Compound, Space group, Functional, Remark, Mixing enthalpy with respect to Pm AuPS₂ and Pm AuPSe₂ [meV/atom]
monoclinic Au₂P₂SeS₃, "Cm, #8", HSE06+D3(BJ), doubtful: it includes the strain energy of another functional's geometry, 16.74
triclinic AuPSeS, "P1, #1", r²SCAN+D4, doubtful: it includes the strain energy of another functional's geometry, 0.887